DFT results

Calculations on PbGe6S2Se5 in C2/m, monoclinic with vdW-DF2 (remark: doubtful: it includes the strain energy of another functional's geometry) yield a ΔHf of -0.20 eV atom⁻¹. With DFT-PBEsol, we obtain for Cd3Pb2Se3TeS in Cm a direction-averaged hole mass mh (harmonic mean) of 0.614 m₀. Calculations on zincblende CoN ((110) biaxial strain, ε = +1%) with BLYP yield a mean atomic volume of 10.1 Å^3/atom. With DFT (LDA), we obtain for Ag2CaC2O6 in P-3, trigonal a calculated Eg of 2.01 eV.